{"formula": "CH3CH(CH3)OH* dissociation to CH3C(CH3)OH* + H* on CH2CHCHCH2/Ru(0001) with 2.0 CH2CHCHCH2 species/nm²", "case": "1.02 nm² cell", "xc": "harmonic transition-state theory on r2SCAN+rVV10//rev-vdW-DF2", "remark": "the same calculation in rev-vdW-DF2 missed its lab check on clean surfaces' barriers; any barrier to entering the layer is left out; may be too fast, as any rise to the separated fragments isn't counted", "log10 of the reactive sticking coefficient at 300 °C, neglecting site blocking by the layer": -4.0}
{"formula": "Au", "sg": "Fm-3m", "case": "Si migration by the vacancy mechanism, on Au's site, paired with a vacancy of Au", "xc": "RPBE on r2SCAN geometries", "remark": "not checked against measurements; too small to resolve in some methods", "3D migration barrier [eV]": 0.06}
{"formula": "beta-Ga2O3", "case": "complex formed by a lithium dopant on a gallium site and the oxygen vacancy, on the Ga site with 4 O neighbours at a mean 1.84 Å and the O site with 3 Ga neighbours at a mean 1.91 Å, net spin 1 μB at charge +1 and 0 μB at charge 0", "xc": "r²SCAN", "remark": "from an extrapolated curve; such values missed their lab check", "lattice relaxation energy in charge state +1, starting from the relaxed structure of charge state 0 [eV]": 0.73, "Huang-Rhys parameter for charge state +1, from the relaxed geometry of charge state 0": 18}
{"formula": "BN", "sg": "F-43m", "case": "Si on B's site next to a vacancy of B, charge 0, Cs symmetry, atom: the defect's Si, with 4 N as neighbours", "xc": "r²SCAN", "on-site IFC along the stiffest principal axis (rest of the lattice fixed) [eV/Å²]": 56.3, "self-force constant along the middle principal axis with the rest of the lattice frozen [eV/Å²]": 46.8, "lowest eigenvalue of the single-atom Hessian (all other atoms frozen) [eV/Å²]": 38.7}
{"formula": "rutile SnO2", "sg": "P42/mnm", "case": "Al on Sn's site next to Ga on Sn's site, in its lowest form at each charge", "xc": "HSE", "remark": "the supercell may bias an open shell's anisotropy; not checked against measurements", "formation energy relative to the unstrained crystal at -1.5% hydrostatic volume strain, charge -1, Fermi energy at the valence band edge [meV]": -216, "formation energy relative to the unstrained crystal at +1.5% hydrostatic volume strain, charge -1, Fermi energy at the valence band edge [meV]": 197, "formation energy at -2% (001) biaxial strain relative to the unstrained crystal, charge state -1, Fermi level at the valence band maximum [meV]": -264, "formation energy at +2% (001) biaxial strain relative to the unstrained crystal, charge state -1, Fermi level at the valence band maximum [meV]": 164, "ΔEf (q = -1, EF = E_VBM) at -1% strain under uniaxial stress along [100] [meV]": -20, "ΔEf (q = -1, EF = E_VBM) at +1% strain under uniaxial stress along [100] [meV]": 24}
{"formula": "perovskite BaTiO3 with 4 Ba replaced by La and 4 Ti by Sc in a supercell of 8 formula units", "case": "one quasi-random cell, stress-free, space group Cc, pseudocubic axes a ≤ b ≤ c", "xc": "GGA-PBEsol", "remark": "the same calculation in PBEsol on the r2SCAN+rVV10 structure missed its lab check", "high-frequency dielectric constant along a": 5.51, "relative permittivity at optical frequencies for E ∥ b": 5.51, "ε∞ along c": 5.60}
{"formula": "amorphous Ga-Zn oxide (Ga:Zn = 1:1)", "case": "Ga atom (bonded to 5 O; 3.75 Å from the defect) at an O vacancy with one H 2.5 Å away (charge -1; as H on metal; the missing O was bonded to 1 Ga and 2 Zn; the metals nearest to the vacant site are Ga at 1.6 Å, Zn at 1.7 Å, Zn at 2.2 Å, Ga at 2.9 Å and Ga at 3.3 Å)", "xc": "r²SCAN", "remark": "not checked against measurements; a learned potential made the glass; metals trap two of the electrons; without the cell's charged background, about 0.2 eV higher per unit of positive charge; with the core hole its sign may differ", "initial-state Ga 1s core-level binding energy shift relative to the Ga average in the defect-free film [eV]": 0.03, "initial-state Ga 1s core-level shift (CLS) from the same atom's binding energy in the pristine structure [eV]": -0.13}
{"formula": "zincblende GaP", "sg": "F-43m", "case": "complex formed by a nitrogen dopant on a phosphorus site and an interstitial hydrogen atom, charge -1, C2v symmetry, atom: the defect's N, with 4 Ga and 1 H as neighbours", "xc": "r²SCAN", "remark": "the cell may be too small", "highest single-atom vibrational wavenumber with all other atoms frozen [cm^-1]": 524, "ν̃_E (intermediate-stiffness axis, all other atoms fixed) [cm^-1]": 517, "Einstein wavenumber along the softest principal axis (all other atoms fixed) [cm^-1]": 403}